DFT results

Within r2SCAN with HSE06 band edges, a $\mathrm{Be_{Ge}}$ center in ordered BeGeAs$_{1.5}$P$_{0.5}$ [#5] (remark: further charges may be stable) is found to have a (0/-) charge transition level above the VBM of 0.04 eV, a (0/-) charge transition level below the CBM of 1.29 eV, a (-/2-) charge transition level above the VBM of 0.14 eV and a (-/2-) charge transition level below the CBM of 1.19 eV.
A $\mathrm{V_{Se}}$ center in CdMg$_{2}$SeS$_{2}$ [#36] was studied in DD-RSH-CAM, where its (2+/0) charge transition level above the VBM equals 2.40 eV and its (2+/0) charge transition level below the CBM equals 1.88 eV.